DFT results

Task: estimate the r2SCAN+rVV10 result for Sc2BrCl2 [C2/m].
Answer: mean Bader effective charge Q_B of Sc 1.12 e, mean Bader effective charge Q_B of Br -0.71 e and mean Bader effective charge Q_B of Cl -0.76 e

Q: What does r2SCAN shifted to the HSE06 gap give for CuGdOS [P4/nmm]?
A: The RI (long-wavelength limit) is 2.52, the clamped-ion dielectric permittivity ε(∞) is 6.37, the real part of the complex refractive index at 589 nm is 2.67, the double refraction at long wavelengths is 0.099, the birefringence at 589 nm is 0.133 and the Abbe coefficient is 12.

Task: estimate the r2SCAN meta-GGA result for ZnMn4Zr5 [P4/mmm] (remark: metallic, and in good metals electrons carry most of the heat).
Answer: B/G ratio 1.79, P-wave velocity V_P 4.88 km/s, transverse sound velocity 2.76 km/s, mean sound speed 3.07 km/s, θ_D 344 K and minimum lattice thermal conductivity 0.82 W/m-K

Task: estimate the r2SCAN meta-GGA result for CeIr2Si [I41/amd] (remark: metallic, and in good metals electrons carry most of the heat).
Answer: B/G ratio 2.49, P-wave velocity V_P 4.58 km/s, transverse sound velocity 2.34 km/s, mean sound speed 2.62 km/s, θ_D 296 K and minimum lattice thermal conductivity 0.74 W/m-K

Q: What does r2SCAN+rVV10 give for UCoKSe3 [Cmcm]?
A: The calculated VBM–CBM gap is 0.65 eV.

Task: estimate the r2SCAN meta-GGA result for Pt2AlO6 [Pnnm].
Answer: calculated E_g (insulating spin channel) 1.48 eV

Q: What does r2SCAN meta-GGA give for PtNi4Sc [F-43m]?
A: The net magnetic moment μ is 0.32 μB/atom.

Task: estimate the r2SCAN meta-GGA result for TiGdNaO4 [P4/nmm].
Answer: V_zz at the Na nucleus -0.32 ×10²¹ V/m², sodium electric field gradient (EFG) asymmetry parameter 0.00, Na quadrupolar coupling magnitude 0.812 MHz, frequency of the uppermost Na NQR line 0.406 MHz, V_zz at the Gd nucleus -21.7 ×10²¹ V/m² and gadolinium electric field gradient (EFG) asymmetry parameter 0.00